Simulation summary

CsKMgSe<sub>2</sub> (cesium potassium magnesium selenide) (P-4m2)
functional: LDA+SOC
theoretical lowest direct band-gap energy E<sub>dir</sub>: 1.472 eV

InGa2AlSe6 (Cm)
functional: HSE06@PBE
theoretical lowest direct band-gap energy E<sub>dir</sub>: 1.328 eV

LaScAl2O6 (R32)
functional: PBE
theoretical lowest direct band-gap energy E<sub>dir</sub>: 3.836 eV

Sc<sub>5</sub>Al<sub>2</sub>N<sub>7</sub> (scandium aluminum nitride) (R-3m)
functional: PBE
theoretical lowest direct band-gap energy E<sub>dir</sub>: 1.290 eV

Hg<sub>2</sub>ZnTe<sub>3</sub> (mercury zinc telluride) (C2), (100)-plane biaxial strain: +2%
functional: PBE
theoretical lowest direct band-gap energy E<sub>dir</sub>: 0.798 eV

SnSi<sub>3</sub>Ge<sub>4</sub> (Amm2), +2.4% axial strain in the [010] direction
functional: HSE06
theoretical lowest direct band-gap energy E<sub>dir</sub>: 0.518 eV

rock-salt sodium hydride
functional: HSE06@PBE
theoretical lowest direct band-gap energy E<sub>dir</sub>: 5.816 eV

yttrium monoaluminate (Cm)
functional: PBE
theoretical lowest direct band-gap energy E<sub>dir</sub>: 3.575 eV

Li<sub>2</sub>SnN<sub>2</sub> (lithium tin nitride) (P-3m1), +1.5% axial strain in the [0001] direction
functional: HSE06@PBE
theoretical lowest direct band-gap energy E<sub>dir</sub>: 3.252 eV

Sr<sub>3</sub>GeSe (P3m1)
functional: PBEsol
theoretical lowest direct band-gap energy E<sub>dir</sub>: 0.525 eV

Tl<sub>3</sub>AsS<sub>3</sub> (R3m), +4.5% [0001]/[11-20] shear strain
functional: B3LYP
theoretical lowest direct band-gap energy E<sub>dir</sub>: 1.848 eV

SiGe (Imm2)
functional: PBE0
theoretical lowest direct band-gap energy E<sub>dir</sub>: 1.805 eV